Calculated properties

- β-Si<sub>3</sub>N<sub>4</sub> (P6<sub>3</sub>/m), O<sub>N</sub>–O<sub>i</sub>, charge -1, on the N site with 3 Si at 1.73 Å, atom: Si with 1 O at 1.61 Å and 3 N at 1.73 to 1.75 Å, part of the defect: r²SCAN ΔSCF (remark: such values missed their lab check; the frozen core may make Si's shifts 10 to 20% too large) core-level Si 2p binding-energy shift (relative to the perfect crystal) -0.84 eV, initial-state part of the Si 2p shift (relative to the perfect crystal) -0.92 eV, final-state (screening) part of the Si 2p shift (relative to the perfect crystal) 0.08 eV